DFT results

crystal, symmetry, system, method, remark, result
W2ZrC2, #71, -, HSE06, -, lowest optical phonon at the zone centre (negative if imaginary) 141.7 cm⁻¹
InNa5F8, #82, -, HSE06, "doubtful: differences from other cells or methods may come from unequal k-meshes, smearings or other settings", median energy of the optical transitions 16.71 eV
Sn4Ni8CaSr, #97, (110) plane strained biaxially by +2.4%, TPSS, -, calculated band gap 0.00 eV
ZnCu2GeSTe3, #38, pressure: 6 GPa, HSE06, -, density of states within about 0.4 eV of the Fermi level 0.157 states/eV per atom
V2Hf2C3N, #166, -, r2SCAN, -, elastic constant C33 497.8 GPa; elastic constant C44 205.3 GPa; Poisson's ratio (Hill average) 0.219; longitudinal speed of sound in a polycrystal 7.221 km/s; transverse speed of sound in a polycrystal 4.332 km/s; elastic Debye temperature 651.1 K
Pt3ZrSr2Sb4, #115, (001) plane strained biaxially by +1.2%, CHGNet 0.3.0 (machine-learned potential), doubtful: it relaxed to a cell whose proportions differ from the given one's by over 8%, volume 24.6 Å³ per atom
Ti5MoRu4, P4/mmm, -, PBEsol, -, density of states within about 0.2 eV of the Fermi level 0.545 states/eV per atom; shear modulus (Hill average) 97.29 GPa; Young's modulus (Hill average) 254.8 GPa; elastic constant C11 392.6 GPa; elastic constant C12 154.2 GPa; elastic constant C13 128.4 GPa
Cd2PbS3, #156, -, GLLB-SC, -, calculated band gap 2.54 eV
AgNiCo3Nb, #160, -, r2SCAN, doubtful, volume 12.8 Å³ per atom
Ir6PdPtSi4, #6, -, r2SCAN, -, density of states within about 0.4 eV of the Fermi level 0.470 states/eV per atom
ZrNiAl-type AlPdGd, -, -, PBEsol+SOC, -, net magnetic moment 2.36 μB per atom
WTiAg2O6, #146, same cell size and shape as Ag2HfWO6, PBEsol+U, -, calculated smallest direct gap 2.076 eV